Calculated properties

| Formula | Space group | System | Method | Result |
|---|---|---|---|---|
| orthorhombic Ga2PN | Ima2 | C2 ordered phase | DFT (LDA) | energy relative to the ordered P-4m2 structure 18.32 meV/atom |
| monoclinic MgZnCl4 | C2/m | (100) plane strained biaxially by +0.8% | MACE-MPA-0+D3(BJ) (machine-learned potential) | lowest ω_opt(Γ) (< 0 if imaginary) 88.66 cm-1 |
| monoclinic Ag9In2Sn | P2/m | - | DFT-r2SCAN | calculated VBM–CBM gap 0.0 eV |
| tetragonal LaLuAl2O6 | I-42m | - | CHGNet 0.3.0 (machine-learned potential) | volume 11 Å³ per atom |